DFT (PBE) run on Cd3S2Te (space group I-4m2, tetragonal) finished: heat of formation = -0.56 eV per atom
LAK run on HfSnS4 (space group P-4m2) (remark: doubtful: it includes the strain energy of another functional's geometry) finished: heat of formation = -0.88 eV per atom